1. ZnCdSnO₃ [#164]: r2SCAN meta-GGA (remark: doubtful: the gap is so narrow that the bands may be crossed or inverted) theoretical band-gap energy 0.02 eV
2. TlAgTe [#187]: PET-OMat-S (machine-learned potential) lowest optical phonon frequency at Γ (imaginary shown as negative) 24.95 cm-1
3. rhombohedral aluminum carbide, (10-10) biaxial strain, ε = -3%: PBEsol on HSE06 bands+SOC direction-averaged μ_e at room temperature 158.9 cm²/Vs, average in-plane electron mobility at room temperature (strain plane) 95.56 cm²/Vs, electron mobility μ_e normal to the strain plane at room temperature 285.7 cm²/Vs, hole mobility μ_h at room temperature (averaged over directions) 57.95 cm²/Vs, average hole mobility in the strained plane at room temperature 79.97 cm²/Vs, component of the hole mobility tensor normal to the strained plane at room temperature 13.90 cm²/Vs
4. Ni₂Pt₄ZrHf [#139]: HSE06 hybrid DFT bulk modulus 228 GPa